At the hybrid DFT (HSE06) level, Hf2TiNb3O9N3 (P21) shows an enthalpy of formation of -2.6 eV per atom.
According to DFT (r2SCAN), hexagonal LiMo2N3 (lithium molybdenum nitride) (P63/mcm, hexagonal) has a volume per atom of 9 Å^3/atom.
At the DFT (r2SCAN) level, Ba2TaNb4O9 (P4/mmm) shows a volume per atom of 13 Å^3/atom.
At the hybrid DFT (HSE06) level, triclinic Ga2HfSnO7 (gallium hafnium tin oxide) (P-1, triclinic) shows an enthalpy of formation of -2.3 eV per atom.
At the r2SCAN+rVV10 level, chalcopyrite BeSiAs2 shows a bulk modulus of 86 GPa.
According to derived from AMSET without the carriers' screening of phonons (r2SCAN's bands fitted to HSE06's, with spin-orbit coupling), and from the phonons' Boltzmann equation (r2SCAN+rVV10), BiRh3S6 (P-31c) (temperature: 900, bands: hse06, carriers: holes, doping: 19) has a peak p-type ZT at 900 K with the lattice thermal conductivity scaled from 300 K of 0.64.
According to r2SCAN, quasi-harmonic to first order, orthorhombic CaPt3O6 (calcium platinum oxide) (Immm, orthorhombic) has a direction-averaged linear expansion coefficient α_L(300 K) computed with the r2SCAN functional of 7.5 ×10⁻⁶ K⁻¹, an average linear thermal expansion coefficient from 300 to 1000 K calculated with r2SCAN of 9.4 ×10⁻⁶ K⁻¹, an average Grüneisen parameter at 300 K (r2SCAN) of 1.56 and an isochoric temperature derivative of pressure at 300 K from r2SCAN of 4.35 MPa/K.
According to AMSET without the carriers' screening of phonons (r2SCAN's bands fitted to HSE06's, with spin-orbit coupling), monoclinic Sr-La-Bi compound Sr3LaBi3 (C2, monoclinic) has a Fröhlich scattering fraction for electrons in the impurity-free crystal at 600 K of 91 %, an AMSET peak σS² along the most favourable axis divided by σS² along the least favourable axis at equal n-type doping and 600 K of 4.5, a (S²σ)_max along the best-performing axis (n-type, T = 600 K, AMSET) of 14.8 μW/(cm K²), an electrical conductivity σ calculated with AMSET for 10¹⁹ cm⁻³ electron doping at 600 K of 9 S/cm and an AMSET-calculated mobility at 600 K for an electron concentration of 10¹⁹ cm⁻³ of 3 cm²/(V s).
At the DFT (r2SCAN) level, hexagonal Hf2BeB3 (hafnium beryllium boride) (P6/mmm, hexagonal) shows a mass density of 10.48 g/cm3, an E_hull (compound itself excluded from the hull) of 2 meV atom⁻¹, a cohesive energy E_c of 6.74 eV per atom and a Fermi-level density of states of 0.19 per eV per atom.
According to linear response in r2SCAN, tetragonal Ti-Pt-Sn compound Ti2Pt9Sn (P4/mmm, tetragonal) has an electron-phonon coupling constant λ (r2SCAN) of 0.17.
At the DFT (r2SCAN) level, orthorhombic ScMg3Si4 (scandium magnesium silicide) (Pmm2, orthorhombic) shows a net spin moment of 0.0 μB/atom.
At the r2SCAN+rVV10 level, orthorhombic Na-Sn-Bi compound Na3SnBi2 (Fmm2, orthorhombic) shows an enthalpy of formation of -0.3 eV per atom.
According to r2SCAN+U, monoclinic HfV3O9 (hafnium vanadium oxide) (Cc, monoclinic) (remark: the magnetic order is undecided) has a maximum local magnetic moment of 0.58 Bohr magnetons, a magnetization of 0.05 T and a ferromagnetic stabilization energy relative to the lowest competing magnetic order of 0.0 meV per magnetic atom.
At the DFT (r2SCAN) level, the (001) surface of TaW2Si6 (C222) shows a workfunction of 4.5 eV.
As measured, MoO3 (Pnma) has an ionisation energy of 9.5 eV. At the r2SCAN+D4 level, a (001) slab of molybdenum trioxide-II (P21/m, monoclinic) shows an IP of 8.9 eV.
At the r2SCAN+rVV10 level, cubic thallium arsenic selenide (Tl3AsSe3) (P213, cubic) shows a rigidity modulus of 9 GPa and an E-modulus of 24 GPa.
At the phonons alone in r2SCAN, at 300 K level, tetragonal Nb2AlSiAs2 (P-4m2, tetragonal) (spin-orbit: if heavy) shows a phonon-limited electrical resistivity at 300 K (r2SCAN, including any spin-orbit correction) of 30.92 μΩ cm and a conduction-electron mean free path at 300 K calculated with r2SCAN plus any correction for spin-orbit interaction of 6.8 nm.
According to HSE06, with r2SCAN's spin-orbit correction, MgCdSn2P4 (I-4) (wavelength: 470, thickness: 500, diameter: 20, bias: 1.2, gap: HSE06, bands: semilocal) has a computed photodiode E_g of 1.66 eV.
According to r2SCAN+U, tetragonal nickel dichromate (NiCr2O7) (I41/a, tetragonal) has an enthalpy of formation of -1.5 eV per atom.
At the r2SCAN, from the Fermi surface level, tetragonal Ti-In compound Ti3In (I4/mmm, tetragonal) shows a ⟨ħω_p⟩ of 2.20 eV.
At the DFT (r2SCAN) level, hexagonal Ti3N2Se (P-6m2, hexagonal) shows an enthalpy of formation of -1.5 eV per atom.
According to DFT (r2SCAN), orthorhombic Nb-Sn compound Nb4Sn (Cmmm, orthorhombic) has a mass density of 8.68 g/cm3, an E_hull (compound itself excluded from the hull) of 58 meV atom⁻¹, a cohesive energy E_c of 5.89 eV per atom and a Fermi-level density of states of 0.93 per eV per atom.
According to DFT (r2SCAN), hexagonal Sc2NS (P63/mmc, hexagonal) has an rms Fermi velocity of 4.40 10⁵ m/s, a plasma frequency along the a axis of 4.56 eV, a ħω_p,b of 4.56 eV and a c-axis plasma frequency of 1.55 eV.
Measurements on Mn2Sn (P63/mmc) find a saturation magnetisation of 0.59 T (at liquid air temperature). At the DFT (r2SCAN) level, trigonal Mn-Sn compound Mn2Sn (P31m, trigonal) shows a maximum local magnetic moment of 3.99 Bohr magnetons, a magnetization of 0.00 T, an absolute spin polarisation at the Fermi level of 0.00 % and a ferromagnetic stabilization energy relative to the lowest competing magnetic order of -49 meV per magnetic atom.
At the hybrid DFT (HSE06) level, orthorhombic SrLa2Se2S2 (Fdd2, orthorhombic) shows an enthalpy of formation of -2.3 eV per atom.
According to hybrid DFT (HSE06), KAuAl2Te4 (I41/acd) has a computed band gap of 2.3 eV.
At the DFT (r2SCAN) level, orthorhombic LiAl3Si6 (lithium aluminum silicide) (Cmmm, orthorhombic) shows a net spin moment of 0.0 μB/atom.
At the hybrid DFT (HSE06) level, cubic La3Ga3Cr2O12 (lanthanum gallium chromium oxide) (Ia-3d, cubic) shows a computed smallest valence-to-conduction band separation at the same k-point of 4.48 eV and a computed E_g^SOC of 4.44 eV.
At the DFT (LDA) level, tetragonal Mo4TcSiB2 (I4/mcm, tetragonal) shows a volume per atom of 12 Å^3/atom.
At the DFT (r2SCAN) level, a (110) slab of cubic Bi12AlO20 (bismuth aluminum oxide) (I23, cubic) shows a surface energy per unit area of 0.5 J/m2.
According to DD-r2SCANH, orthorhombic CaCo2O4 (calcium cobalt oxide) (Pnma, orthorhombic) has a computed band gap of 3.2 eV.
At the DFT (r2SCAN) level, a (210) slab of cubic Ba8Pb2Sn3Sb3O24 (Pm-3m, cubic) shows a surface energy per unit area of 1.0 J/m2.